DFT results

r2SCAN run on cobalt disilicide (space group Fm3̄m), migration of the Ru_Co–Va_Co pair, fluorite-type finished: migration barrier (in all three dimensions) = 2.38 eV, top of the highest hop in which the guest moves = 2.38 eV